Computed values

Within r2SCAN+rVV10, ZnC4N2H4I2 (space group P2_1/m, #11) is found to have a hull distance of 201 meV per atom, a cohesive energy of 4.34 eV per atom, a calculated density of 3.11 g/cm3 and a DFT+SOC formation energy of -0.159 eV per atom. Pt3CuZn2 (space group P4/mmm, #123) was studied in r²SCAN, where its second-order elastic constant C11 equals 325 GPa, its second-order elastic constant C12 equals 120 GPa, its second-order elastic constant C13 equals 182 GPa, its second-order elastic constant C33 equals 222 GPa, its second-order elastic constant C44 equals 92.1 GPa and its second-order elastic constant C66 equals 61.3 GPa. Within r²SCAN, Eu6AsO12 (space group R-3, #148) is found to have a shortest As–O distance of 1.88 Å and a shortest Eu–O distance of 2.20 Å. Ti2Pt3Cu4 (space group C2/m, #12) was studied in r²SCAN, where its Ti 3d partial density of states at the Fermi level per eV per Ti atom equals 0.80, its Pt 5d partial density of states at the Fermi level per eV per Pt atom equals 0.20 and its Cu 3d partial density of states at the Fermi level per eV per Cu atom equals 0.089. Within r²SCAN, In5S7 (space group C2/m, #12) is found to have a G-modulus of 22.7 GPa, an E of 58.1 GPa, a ν of 0.28, a calculated density of 4.83 g/cm3, a modulus of hydrostatic compression of 34.9 GPa and an A^U of 3.3. Within r²SCAN, CaAg6Ga4 (space group P-6m2) is found to have a real part of the dielectric function at 633 nm of -16 and an optical dielectric constant (imaginary part, 633 nm) of 14. Rb2Y2Se3S (space group P3m1) was studied in HSE06, where its calculated E_gap equals 2.77 eV. Pd4Bi3 (space group I4/mmm, #139) was studied in r²SCAN, where its volume-normalized absorption cross section of a small nanosphere in water (400–700 nm) equals 17 μm²/μm³ and its volume-normalized absorption cross section of a small nanosphere in water (700–1350 nm) equals 4.1 μm²/μm³.